DFT results

| crystal | symmetry | system | expt. | method | remark | result |
|---|---|---|---|---|---|---|
| Ga$_2$ZnBaGe | I-4m2, #119 | - | - | r2SCAN meta-GGA | - | resistivity times mean free path, ρλ (along c) 42.35 10⁻¹⁶ Ω m² |
| InScN$_2$ | Pmmm, #47 | - | - | r2SCAN meta-GGA | doubtful | mean electron mass 0.36 electron masses |
| Cu$_2$Pt$_5$Pd | I4/mmm, #139 | - | - | r2SCAN meta-GGA | - | volume 14.4 Å³ per atom |
| Cd$_2$MgSe$_2$Te | Imm2, #44 | - | - | HSE06 hybrid DFT | - | volume 30.2 Å³ per atom |
| YTaN2 | P63/mmc | - | - | PET-OMat-S (machine-learned potential) | - | bulk modulus 236 GPa |
| NbHfCa$_2$Sb$_4$ | P2/m, #10 | - | - | MACE-MPA-0 (machine-learned potential) | - | shear modulus (Hill average) 28.93 GPa; Young's modulus (Hill average) 73.49 GPa; Poisson's ratio (Hill average) 0.270; longitudinal speed of sound in a polycrystal 3.788 km/s; transverse speed of sound in a polycrystal 2.125 km/s; elastic Debye temperature 234.2 K |
| CuAl$_2$ | C2/c, #15 | - | CuAl2 (C16, I4/mcm): density 4.357 g/cm³ | r2SCAN meta-GGA | - | lattice constant a 4.631 Å; lattice constant b 8.162 Å; lattice constant c 4.832 Å; density 4.564 g/cm³; mean distance to the nearest neighbour 2.664 Å; β of the conventional cell 110.6 ° |
| InScHf$_6$N$_2$ | Amm2, #38 | - | - | PET-OMAD-S (machine-learned potential) | - | energy of formation -0.87 eV per atom |
| YIn$_2$ScN$_4$ | C2/m, #12 | - | - | DD-r2SCANH | - | theoretical band gap 3.04 eV |
| Mo$_3$Nb | P4/mmm, #123 | - | - | r2SCAN meta-GGA | - | energy of formation -0.09 eV per atom |
| Sc2AsTe | P63/mmc | -3% biaxial strain in the (0001) plane | - | HSE06 hybrid DFT | - | lowest optical phonon at the zone centre (negative if imaginary) 84.77 cm⁻¹ |
| ErAgTe$_2$ | R-3m, #166 | - | ErAgTe2 (trigonal, CuScS2 type, P3m1): density 7.8 g/cm³ (single crystal, X-ray) | DFT (PBEsol) | - | density 8.024 g/cm³; mean distance to the nearest neighbour 3.000 Å; lattice constant c 19.96 Å; mean distance from the Ag site to its 6 nearest neighbours 2.980 Å |
| TiCuAl3 | I4mm | - | - | r2SCAN meta-GGA | - | theoretical band gap 0.00 eV |
| InAl3O6 | R-3 | - | - | DFT (PBEsol) | - | hole mass (harmonic mean over directions) 1.963 m_e; shear modulus (Hill average) 106.7 GPa; Young's modulus (Hill average) 267.8 GPa; elastic constant C11 403.1 GPa; elastic constant C12 134.9 GPa |
| ilmenite-type cadmium metastannate | - | - | a = 5.453, c = 14.96 Å (ilmenite, 298 K); CdSnO3 (perovskite type, Pnma): density 7.615 g/cm³ (X-ray cell volume) | r2SCAN meta-GGA | - | lattice constant a 5.476 Å; lattice constant c 15.02 Å; density 7.129 g/cm³; mean distance to the nearest neighbour 2.087 Å |
| Rh2NiSb | I4/mmm | - | - | DFT-LDA | - | net moment 0.00 μB per atom |